DFT results

Q: What does hybrid DFT (HSE06) give for Hg2ZnO2 in C2?
A: The calculated VBM–CBM gap is 0.25 eV.

Task: estimate the hybrid DFT (HSE06) result for LiAgSn2F10·2H2O in P1.
Answer: calculated VBM–CBM gap 4.36 eV

Q: What does HSE06+D3 give for C20H18O2N4 in C2/m?
A: The calculated VBM–CBM gap is 1.57 eV.

Task: estimate the DFT (r2SCAN) result for SnSi5 in P4/nmm.
Answer: calculated VBM–CBM gap 0.00 eV